Computed values

crystal  space group  case  theory  remark  result  experimental value
tin(IV) oxide (SnO<sub>2</sub>)  -  2D slab  DFT-HSE06  -  VBM depth below vacuum 9.61 eV  -
GeSi<sub>2</sub>O<sub>6</sub>  C222, orthorhombic  +0.5% axial strain in the [100] direction  DFT-PBEsol  -  average electron effective mass 0.54 mₑ  -
ZnSnCd<sub>2</sub>O<sub>4</sub>  Pm, monoclinic  -  PBE+D3(BJ)  -  computed electronic band gap 0.00 eV  -
CrSr<sub>2</sub>N<sub>3</sub>  P-1, triclinic  P = 6 GPa  MS2  doubtful  hole effective mass m<sub>h</sub>* harmonically averaged over directions 2.749 mₑ  -
CdBeH2F2  Cmmm  -  rev-vdW-DF2  -  average volume per atom 12.3 A^3/atom  -
RuMo<sub>3</sub>CN<sub>3</sub>  P3m1, trigonal  -  r2SCAN+rVV10  -  E<sub>form</sub> -0.20 eV per atom  -
Au<sub>4</sub>Ni<sub>12</sub>PtY<sub>6</sub>  Im-3m, cubic  -  DFT-PBE  -  net magnetic moment μ 0.00 μ_B/atom  -
GaInPSb  P3m1, trigonal  -  DFT-PBEsol  -  lowest optical-branch frequency at the BZ center (negative for an imaginary mode) 35.19 cm^-1  -
Ag<sub>2</sub>KCs<sub>3</sub>As<sub>2</sub>  Pm, monoclinic  -  HSE06@PBE  -  computed direct gap E<sub>g</sub>,dir 1.508 eV  -
RhTa<sub>2</sub>  I4/mcm, tetragonal  cell parameters taken from Zr<sub>2</sub>Rh  BLYP  -  computed electronic band gap 0.00 eV  -
SnGeO4  P21/c  +1% biaxial strain in the (001) plane  HSE06@PBE  -  computed electronic band gap 2.34 eV  -
PbVN2F2  Pm  -  PET-OMat-S (machine-learned potential)  without LO-TO splitting  maximum zone-center phonon frequency (no LO-TO splitting) 822 cm^-1  -
MgCdSe2  P3m1  -  DFT-PBEsol  -  a-axis lattice constant 4.265 Å; lattice parameter c 20.72 Å; ρ 4.497 g/cm³; average distance from each atom to its closest neighbor 2.594 Å  -
WSi3C4  P3m1  +1.5% biaxial strain in the (0001) plane  GFN1-xTB (tight binding)  -  electronic DOS in a window of about ±0.4 eV centered on the Fermi energy 0.211 states/eV per atom  -
ZnHgCdS<sub>3</sub>  P3m1, trigonal  -  MACE-MPA-0 (machine-learned potential)  -  lowest optical-branch frequency at the BZ center (negative for an imaginary mode) 30.42 cm^-1  -
Ti<sub>2</sub>Zr<sub>2</sub>HfN<sub>5</sub>  R3m, rhombohedral  -  vdW-DF-cx  -  computed electronic band gap 0.00 eV  -
SnGeSiO6  P2  -  SevenNet-0 (machine-learned potential)  -  lowest optical-branch frequency at the BZ center (negative for an imaginary mode) -102.8 cm^-1  -
MoNb  Cmmm, orthorhombic  -  DFT-PBEsol  -  average volume per atom 16.3 A^3/atom  -
Ag2CeAs2  P-3m1  -1.5% biaxial strain in the (10-10) plane  PET-OMat-S+D3(BJ) (machine-learned potential)  without LO-TO splitting  maximum zone-center phonon frequency (no LO-TO splitting) 196 cm^-1  -
HfS2  -  sheet  DFT-r2SCAN  -  electron affinity (EA) 5.03 eV  -
VCu<sub>3</sub>Rb<sub>4</sub>F<sub>12</sub>  I4/mmm, tetragonal  -  DFT-r2SCAN  -  net magnetic moment μ 0.05 μ_B/atom  -
HgPb<sub>4</sub>S<sub>4</sub>Se  Cm, monoclinic  -  PET-OMat-S (machine-learned potential)  -  average volume per atom 28.7 A^3/atom  -
ordered AlAs<sub>0.25</sub>Sb<sub>0.75</sub>  I-42m, tetragonal  -  PBE+D3(BJ)  -  hole effective mass m<sub>h</sub>* harmonically averaged over directions 0.189 mₑ  -
h-boron nitride  -  +2% axial strain in the [11-20] direction  GW (G0W0 from PBE)  -  computed electronic band gap 5.02 eV  unstrained BN (hexagonal, P63/mmc): band gap 5.95 eV
AlCu<sub>2</sub>Ni  Cmmm, orthorhombic  +3% biaxial strain in (010), no Poisson relaxation  EAM (force field)  doubtful: it relaxed to a cell whose proportions differ from the given one's by over 8%  E<sub>strain</sub> 11.67 meV per atom; half-trace of the in-plane stress tensor (compression negative) 4.781 GPa  -
BiFeAsS  P4/nmm, tetragonal  -  DFT (LDA)  doubtful: it includes the strain energy of another functional's geometry  E<sub>form</sub> 0.09 eV per atom  -
MoTaO<sub>4</sub>  P2<sub>1</sub>/c, monoclinic  -  vdW-DF-cx  -  net magnetic moment μ 0.49 μ_B/atom  -
Co2AlNi  P-6m2  -  EAM (force field)  doubtful: it relaxed to a cell whose proportions differ from the given one's by over 8%  elastic tensor component C<sub>44</sub> 36.52 GPa; VRH Poisson's ratio 0.338; longitudinal sound velocity v<sub>l</sub> (polycrystalline) 5.071 km s⁻¹; polycrystalline transverse sound velocity 2.510 km s⁻¹; Debye temperature derived from elastic moduli 364.8 K  -
cubic barium zirconium oxide  -  P4mm symmetry prior to optimization  DFT-PBEsol  -  computed direct gap E<sub>g</sub>,dir 3.357 eV  smallest direct gap 5.3 eV (cubic perovskite, Γ-Γ)
InGa2P3  Cm  +0.75% uniaxial strain along [100]  PET-MAD-S 1.6 (machine-learned potential)  -  E<sub>strain</sub> 0.393 meV per atom; σ (uniaxial, tension positive) 0.800 GPa  -
Al<sub>4</sub>PbBaTe<sub>8</sub>  P422, tetragonal  -  DFT-PBE  -  E<sub>form</sub> -0.66 eV per atom  -
GaBP<sub>2</sub>  R3m, rhombohedral  biaxial ε<sub>∥</sub> = +1%, (0001) plane  HSE06@PBE  -  computed direct gap E<sub>g</sub>,dir 1.897 eV  -